First-principles data

B19 VPt(100) (space group Pmma, #51), VPt-terminated, with VPt beneath
functional: DFT (r2SCAN)
direction-averaged surface stress (tensile positive): 1.8 N/m

CaBe2Ge2-type SrPd2Sb2(101), Sr-terminated, with PdSb beneath
functional: DFT (r2SCAN)
direction-averaged surface stress (tensile positive): 0.8 N/m